Simulation summary

We ran PBEsol on ZnInAsTe (space group R3m) and found that its elastic constant C33 is 97.10 GPa, its elastic constant C44 is 20.57 GPa, its Poisson's ratio (Hill average) is 0.300, its longitudinal speed of sound in a polycrystal is 3.898 km/s, its transverse speed of sound in a polycrystal is 2.085 km/s and its elastic Debye temperature is 228.0 K.